First-principles data

With DFT-LDA, we obtain for RuVO3 in R3c, #161 (remark: doubtful: it includes the strain energy of another functional's geometry) an energy of formation of -1.94 eV/atom.

Calculations on L12 Fe3Pd in Pm-3m with GGA-PBE yield a net moment of 2.14 μB/atom.

With GGA-PBEsol, we obtain for tin replacing gallium (site 3 of 3) in ordered In0.25Ga0.75N in P3m1, #156 (1 out of 12) a substitution energy of 2.00 eV.

With r²SCAN, we obtain for SnPbSi3Ge5 in P1, #1 a hole mass (harmonic mean over directions) of 0.088 m_e and an energy of mixing from Sn2Si3Ge5 and Pb2Si3Ge5 in the C2 structure of 0.846 meV/atom.

Calculations on cobalt replacing palladium in LiPd2Sn in Fm-3m, #225 (1 out of 16) with PET-OMat-S (machine-learned potential) yield a substitution energy of 1.38 eV.

With PBE+D3(BJ), we obtain for ordered Mg0.5Zn0.5Cl2 in P2/m, #10 a volume of 21.6 Å³/atom.

With PET-MAD-S 1.6 (machine-learned potential), we obtain for an isolated sheet of Hf3NbS8 a highest zone-centre vibration of the computed cell of 367.4 cm⁻¹.

Calculations on ordered TaAs0.5P0.5(010) in Imm2, #44 (d_slab = 10.2 Å) with GGA-PBE yield a density of states within about 0.2 eV of the Fermi level of 0.504 states/eV per atom.

With PBEsol0, we obtain for neutral antisite aluminum on the copper sublattice (4-fold site) in Cu3In2AlO6 in C2/m, #12 (36-atom supercell) (remark: doubtful) a theoretical widest gap near the Fermi level of 1.250 eV.

Calculations on TiVCo2Si2 in Pmn21 with GGA-PBE yield a volume of 12.5 Å³/atom.

With LAK, we obtain for a neutral Ag interstitial in Ag3IBr2 in P-3m1 (24-atom cell, from the pure elements) (remark: doubtful: it includes the strain energy of another functional's geometry) a defect formation energy of 2.39 eV.

Calculations on Pd substituting for Co in Heusler TiCo2Sn in Fm-3m (1 in 16) with GGA-PBEsol yield a density of states within about 0.4 eV of the Fermi level of 0.604 states/eV per atom, a spin polarisation near the Fermi level of -1.87 %, a net spin moment of the cell of 14.74 μB and a largest spin moment on one atom of 1.040 μB.